Calculated properties

With r²SCAN+rVV10, we obtain for Ta_4 on the (101) surface of α-cristobalite SiO<sub>2</sub> bearing 4.9 F atoms per nm² (lowest flat-lying form) a minimum Ta–Ta distance within the cluster of 2.34 angstrom, a nearest-neighbor distance to a surface F atom of 2.13 angstrom, an overall charge state of the cluster from Bader charge analysis of 1.22 e, a sum of the Hirshfeld spin moments of the cluster atoms of 0.0 Bohr magnetons and a metal–support adhesion energy of the whole cluster, with the free cluster held in its adsorbed shape (positive if bound) of 2.63 eV.